DFT results

Pt in place of one Mo atom 3.1 Å below the Si-terminated tetragonal MoSi2(112) surface by rev-vdW-DF2 -> height of Pt relative to the top atomic plane of the clean surface -3.19 angstrom, off-centre displacement of the platinum atom 0.12 angstrom, distance from the platinum atom to its nearest silicon neighbor 2.58 angstrom, distance from the platinum atom to its nearest molybdenum neighbor 3.11 angstrom, Bader effective charge of Pt -1.17 e, maximum atomic displacement d_max in the host 0.29 angstrom